Computed values

- HfZn2In in P4/mmm: r²SCAN avg. Bader vol. (Hf) 15.7 Å^3, avg. Bader vol. (Zn) 17.0 Å^3, avg. Bader vol. (In) 21.1 Å^3
- Sn2NpNa3Te6 in C2/m, No. 12: r²SCAN+rVV10 avg. Bader vol. (Na) 10.2 Å^3, avg. Bader vol. (Np) 22.4 Å^3, avg. Bader vol. (Sn) 24.2 Å^3, avg. Bader vol. (Te) 46.0 Å^3
- Sc4AgAu2Ga in R-3m: r²SCAN avg. Bader vol. (Sc) 11.5 Å^3, avg. Bader vol. (Ag) 24.6 Å^3, avg. Bader vol. (Au) 29.8 Å^3, avg. Bader vol. (Ga) 24.8 Å^3
- AcSbS in P4/nmm, No. 129: r²SCAN+rVV10 avg. Bader vol. (Ac) 24.5 Å^3, avg. Bader vol. (Sb) 31.3 Å^3, avg. Bader vol. (S) 29.6 Å^3
- C38H36 in P-1, No. 2: r²SCAN+rVV10 avg. Bader vol. (C) 10.9 Å^3, avg. Bader vol. (H) 6.9 Å^3
- InAgSiS4 in I-4, No. 82: r²SCAN avg. Bader vol. (Ag) 22.0 Å^3, avg. Bader vol. (In) 18.9 Å^3, avg. Bader vol. (Si) 5.8 Å^3, avg. Bader vol. (S) 30.7 Å^3
- Cr2CdSe4 spinel: r²SCAN avg. Bader vol. (Cd) 21.8 Å^3, avg. Bader vol. (Cr) 11.0 Å^3, avg. Bader vol. (Se) 28.6 Å^3
- LuScO3 in P63cm: r²SCAN avg. Bader vol. (Lu) 11.8 Å^3, avg. Bader vol. (Sc) 9.1 Å^3, avg. Bader vol. (O) 14.6 Å^3